First-principles data

HfGeO4 in I4_1/amd, neutral O-site vacancy by r²SCAN with the RPA's correction => V_O formation energy (RPA-corrected) 4.20 eV